{"formula": "ordered Hf0.5Zr0.5O2", "sg": "Pc", "case": "oxygen-site carbon next to oxygen-site carbon, polar orthorhombic phase, Hf and Zr in alternate (001) planes, charge +1, spin 1/2, on the O site with 2 Hf and 2 Zr at a mean 2.19 Å and the O site with 2 Hf and 2 Zr at a mean 2.19 Å, about C1 symmetry, nucleus: O with 2 Hf at 2.11 to 2.24 Å and 2 Zr at 2.12 to 2.37 Å, 3.5 Å from the atom with the most spin", "xc": "HSE06", "remark": "this charge is never the stable one", "isotropic ¹⁷O hyperfine coupling a [MHz]": -12.2, "axial ¹⁷O hyperfine coupling b (A∥ = a + 2b) [MHz]": -3.42, "quadrupole coupling eQVzz/h of ¹⁷O [MHz]": -1.21, "field-gradient asymmetry η": 0.25, "net spin on the atom (in its Voronoi cell) [electrons]": 0.027, "net s spin on the atom (in its PAW sphere) [electrons]": 0.001}